First-principles data

crystal & space group & case & theory & remark & mean electron mass [m_e] & experimental value \\
\hline
Al5InP3As3 & Cm & - & PBE & doubtful & 0.34 & - \\
ordered Ba$_{0.5}$Sr$_{0.5}$Hf$_{0.5}$Ti$_{0.5}$O$_3$ & Pmm2 & - & PBE & - & 0.67 & - \\
Sb$_6$SSe$_2$Te$_6$ & Cm & two-dimensional (2D) nanosheet, 2 monolayers & PBE+D3(BJ) & - & 0.11 & - \\
ordered Sn$_{0.5}$Si$_2$Ge$_{0.5}$N$_4$ & Pm & - & PBEsol & - & 0.44 & - \\
SnHfCdZnO$_6$ & R3 & - & PBEsol & - & 0.28 & - \\
AlGa3N4 & Cm & - & PBEsol & - & 0.21 & - \\
Ge$_2$SnN$_4$ & Pm & - & PBEsol & - & 0.19 & - \\
TaAlPb$_2$O$_6$ & Fm-3m & - & PBEsol & - & 0.26 & - \\
2H-SnS$_2$ & P-3m1 & two-dimensional (2D) nanosheet, 3 monolayers & LDA & - & 0.37 & - \\
ordered K$_{0.5}$Na$_{0.5}$Ta$_{0.5}$Nb$_{0.5}$O$_3$ & R3m & - & optB86b-vdW & - & 0.53 & - \\
InMgPO$_5$ & P2$_1$/c & - & RPBE & - & 0.48 & - \\
MgGeCS & Pmm2 & - & r2SCAN & - & 0.38 & - \\
Na4SeSO8 & F222 & - & mBJ & - & 1.50 & - \\
TiSnSe4O12 & P-1 & - & PBE & - & 2.36 & - \\
ordered Cs$_{0.75}$K$_{0.25}$Cl$_{0.5}$I$_{0.5}$ & I4/mmm & - & r2SCAN & - & 0.41 & - \\
ordered Mg$_{0.5}$Hg$_{0.5}$I$_2$ & P2$_1$/m & two-dimensional (2D) nanosheet, 2 monolayers & LDA & - & 0.37 & - \\
AlInS$_3$ & R3c & - & PBE & - & 0.13 & - \\
Al4SnGeSi2O14 & Cm & - & r2SCAN & - & 0.47 & - \\
Ge$_2$CO$_2$ & I-4m2 & two-dimensional (2D) nanosheet, 5 monolayers & SCAN & - & 0.29 & - \\
Pb$_4$Tl$_3$CsBr$_{12}$ & Pm & - & AM05 & - & 0.46 & - \\
MgCdCl4 & C2/m & - & LDA & - & 0.41 & - \\
GeBi$_2$Te$_4$ & R3m & - & rSCAN & doubtful & 0.34 & - \\
TaCu$_3$SeS$_3$ & R3m & - & PBE & - & 1.24 & - \\
La2ScAlO6 & R-3 & - & PBEsol & doubtful & 2.34 & - \\
Al$_2$B$_2$PN$_3$ & P3m1 & - & PBE & - & 0.61 & - \\
ordered Na$_{0.25}$Li$_{0.75}$H & Pm-3m & - & r2SCAN & - & 0.40 & - \\
Zn$_3$Cd$_2$MgO$_6$ & Cm & - & PBEsol & - & 0.11 & - \\
In$_2$GaP$_2$As & Cm & - & r2SCAN & - & 0.07 & - \\
Sn$_3$S$_2$Se$_4$ & C2/m & two-dimensional (2D) nanosheet, layer count 1 & r2SCAN+D3(BJ) & doubtful & 0.34 & - \\
CuTeBr & Fddd & sheet, 2 layers & PBE+D3(BJ) & - & 0.74 & - \\
Sb2Se3 & Pnma & - & RPBE+D3 & - & 0.18 & electron mass 2.2 m_e \\
ordered ScAl$_{0.5}$In$_{0.5}$O$_3$ & R3 & - & PBE & - & 0.51 & - \\